DFT results

Task: estimate the r²SCAN result for HfZr5C3N3 [Cm] (-2.4% biaxial strain in the (001) plane).
Answer: average DOS within approximately ±0.4 eV of the Fermi level 0.271 states/eV per atom, E_strain 23.26 meV atom⁻¹ and mean in-plane stress σ∥ (positive = tensile) -12.91 GPa

Task: estimate the HISS result for Mo4Ru6CoNi [Cm] (+1.5% uniaxial strain along [001], other dimensions held).
Answer: average DOS within approximately ±0.4 eV of the Fermi level 0.696 states/eV per atom

Q: What does GGA-PBEsol give for NaPdAu3C6N6 [P312, No. 149] (at a pressure of 4 GPa) (remark: doubtful: the average over energy may be far from the value at the Fermi level itself, and can even change the other way)?
A: The average DOS within approximately ±0.4 eV of the Fermi level is 0.334 states/eV per atom.

Q: What does r²SCAN give for AgPAsN [C2]?
A: The average DOS within approximately ±0.4 eV of the Fermi level is 0.049 states/eV per atom.